A neutral Sn vacancy defect (14-fold site) in monoclinic AuSn3 (C2, #5) (32-atom cell, Sn-rich growth conditions) was studied in HSE (remark: doubtful: it includes the strain energy of another functional's geometry), where its formation energy E_f equals 0.20 eV.
A neutral Te-on-Pt antisite in Pt3SeTe5 (P31m) (27-atom cell, from the pure elements) was studied in HSE (remark: doubtful: it includes the strain energy of another functional's geometry), where its formation energy E_f equals 2.36 eV.
Within GGA-PBEsol, neutral H in an interstitial position in tetragonal FePd9Ag2 (P4/mmm, #123) (supercell size: 24 atoms, reference: pure elements) is found to have a formation energy E_f of -0.41 eV.
Within GGA-PBEsol, the neutral Ge self-interstitial in monoclinic Ge5Si2C9 (Pm, #6) (supercell size: 32 atoms, reference: pure elements) (remark: doubtful) is found to have a formation energy E_f of 2.99 eV.